[DFT (LDA)] WPtAl (space group P4/nmm): volume = 14.9 Å3/atom
[MACE-MPA-0 (machine-learned potential)] Hg3S2Se2Zn (space group C2, no. 5): volume = 27.0 Å3/atom
[HISS+SOC] PtRhB2 (space group I-4m2), at 4.5 GPa: volume = 12.8 Å3/atom
[MACE-MPA-0 (machine-learned potential)] Br4InNaRb2 (space group P2/m, no. 10): volume = 38.2 Å3/atom
[DFT-HSE06] Mg2N2Ni (space group Fmmm, no. 69): volume = 11.5 Å3/atom
[rSCAN] CaSc2Au3 (space group P4/mmm): volume = 20.7 Å3/atom
[r²SCAN+D4] Ba2Lu2O5 (space group P4/mmm, no. 123), +1.5% equibiaxial strain in (001): volume = 17.3 Å3/atom
[DFT-r2SCAN] TiAuGa (space group F-43m): volume = 18.5 Å3/atom
[rev-vdW-DF2] HfSe2 (space group R-3m): volume = 25.6 Å3/atom
[DFT-PBEsol] zinc-blende BeS, +1.5% equibiaxial strain in (001): volume = 14.4 Å3/atom
[DFT-PBEsol] CuPdSr2 (space group R3m, no. 160), -3% equibiaxial strain in (11-20): volume = 29.8 Å3/atom
[SevenNet-0+D3(BJ) (machine-learned potential)] Sb3ScSe2Te4 (space group Pm, no. 6): volume = 29.2 Å3/atom
[DFT-r2SCAN] MnPdSi2Sr (space group F222, no. 22) (remark: doubtful): volume = 18.7 Å3/atom
[DFT-PBEsol] PbSnSrTe3 (space group Imm2, no. 44): volume = 33.8 Å3/atom
[r²SCAN+rVV10] Cd2PbRb2Se4 (space group C2/m, no. 12), uniaxially strained by +3% along [010]: volume = 31.0 Å3/atom
[EAM (force field)] MgZrAuAg (space group F-43m): volume = 19.5 Å3/atom